Computed values

## H-terminated diamond(111), with one H on each top C atom, ordered monolayer of the alkene C6H12 (C-H* + R-CH=CH2 → C-CH2CH2R*, R = butyl), 3.65 molecules per nm², 1 per cell
rev-vdW-DF2 results
remark: not checked against measurements
reaction energy per molecule (from the uncoated surface and the gas, negative if favourable): -0.60 eV
reaction energy per area (from the uncoated surface and the gas, negative if favourable): -2.2 eV/nm²

## bilayer of GaSe-type Ga2SSe (S-Ga-Ga-Se from the bottom) on H-MoTe2 in AbA CaaC stacking, sites lettered from the bottom, anions in capitals, strained to a common lattice
optB86b-vdW results
remark: not checked against measurements; sensitive to the choice of valence shells
energy relative to AbA BccB stacking: 12.54 meV per unit cell
interlayer spacing between the facing atomic planes: 3.346 Å

## the reaction Ru(CH3)Cp(CO)2* → Ru(cyclo[CCHCHCHCH])(CH3)(CO)2* + H* on Ru(0001) precovered with 6.3 CH3 per nm², 1.59 nm² cell
harmonic transition-state theory on rev-vdW-DF2 results
remark: this method missed its lab check on clean surfaces' barriers; the layer rearranges into a higher form than its reference, and a lower one may exist; the search may have missed a lower arrangement of the layer; any barrier to entering the layer is left out; may be too fast, as any rise to the separated fragments isn't counted
log10 of the reaction probability per collision from the gas (300 °C, if the layer doesn't block it): -0.2

## amorphous In2O3, O atom (bonded to 3 In; 3.10 Å from the defect) at an O vacancy with one H 2.1 Å away (charge -1; as H on metal; the missing O was bonded to 3 In; the metals nearest to the vacant site are In at 1.6 Å, In at 1.8 Å, In at 2.1 Å, In at 3.6 Å and In at 3.8 Å)
HSE06 on r²SCAN geometries results
remark: such values missed their lab check; a learned potential made the glass; it may ionize in a larger cell; metals trap two of the electrons, and in HSE06 such forms are almost never as stable as charge +1
quadrupole coupling C_Q of ¹⁷O: 5.37 MHz

## monoclinic zirconium oxide, complex of Ti incorporated on the Zr sublattice and a F interstitial defect, in its lowest form at each charge
HSE results
remark: not checked against measurements
change in formation energy at a hydrostatic volume change of -1.5% (charge -1, Fermi level at the valence band top): -54 meV
change in formation energy at a hydrostatic volume change of +1.5% (charge -1, Fermi level at the valence band top): 67 meV
change in formation energy at -2% biaxial strain in the (001) plane (charge -1, Fermi level at the valence band top): -103 meV
change in formation energy at +2% biaxial strain in the (001) plane (charge -1, Fermi level at the valence band top): 101 meV
change in formation energy at -1% strain under uniaxial stress along [100] (charge -1, Fermi level at the valence band top): -43 meV
change in formation energy at +1% strain under uniaxial stress along [100] (charge -1, Fermi level at the valence band top): 45 meV

## regular Si-Ge bond near the interface of SiO2 on Ge(001), 0.2 Å into the amorphous SiO2 from interface 2, total charge 0, reaction: Si-Ge + HF → Si-F + H-Ge
RPBE results
remark: one path at one site in one model; an end point may not be fully relaxed; the path dips below its start; not checked against measurements
energy of the initial state relative to the neutral site alone and HF in the gas: 0.24 eV

## clean Rh(111), band of the skeletal bend at N bonded to two C and two Rh (mixed with the symmetric Rh-N stretch of N bonded to two C and two Rh; rock of CH3 bonded to N; the higher in wavenumber of 2 such; one mode per cell) at the reacting site before the step NMe2* + H* → HNMe2 (earlier: HNMe2 dissociates at a bond to H), 1.0 nm² cell
r²SCAN+rVV10 results
share of the named motion in the band: 48 %

## bromellite (beryllia), complex of a missing Be atom and a H interstitial defect, charge -1, Cs symmetry, atom: the defect's H, with 1 O as neighbours
r²SCAN results
on-site force constant (stiffest axis, with all other atoms held): 36.5 eV/Å²
on-site force constant (middle axis, with all other atoms held): 3.69 eV/Å²
on-site force constant (softest axis, with all other atoms held): 3.46 eV/Å²
harmonic zero-point energy with H less that with D: 90 meV